DFT results

Li$_2$O$_2$Yb in P$\bar{3}$m1, no. 164; DFT (r2SCAN); ρ$_{calc}$ 6.91 g cm⁻³; decomposition energy ΔE$_d$ (compound minus competing phases) 66 meV per atom; cohesive energy 4.57 eV/atom